DFT results

Task: estimate the r2SCAN+D4 result for the (100) bct In surface (15.4 Å thick film).
Answer: work function 3.95 eV
Measurements on In (tetragonal, I4/mmm) find a work function of 4.12 eV.

Task: estimate the DFT (PBEsol) result for a (11-20) film of Ta2C (about 8 Å thick, with Zr for the outermost Ta).
Answer: work function 3.15 eV

Task: estimate the DFT (PBEsol) result for the (100) surface of tetragonal YC2 in I4/mmm (5.4 Å film).
Answer: work function 3.24 eV

Q: What does DFT (PBEsol) give for the (10-10) FeHfGe surface in No. 189 (5.6 Å thick film)?
A: The work function is 3.86 eV.